## arsenic triselenide (As2Se3) in C2/m, #12, substitutional Er on the As site (ErAs), 4i Wyckoff site, 6 Se neighbours, mean distance 2.68 Å
r²SCAN+rVV10 results
d_min(Er–Se), q = 0: 2.78 Å
displacement of Er from the lattice site in charge state 0: 0.18 Å